Computed values

According to DFT (PBE), the (010) surface of ZrRuP [Pnma] (7.7 Å film) has a density of electronic states g(E) within roughly 0.2 eV on either side of the Fermi level of 0.695 states/eV per atom. At the DFT (PBE) level, a film, in (11$\bar{2}$0) orientation, of MoC (molybdenum monocarbide) (t ≈ 7 Å, outermost C atoms replaced with Si) shows a density of electronic states g(E) within roughly 0.2 eV on either side of the Fermi level of 0.608 states/eV per atom.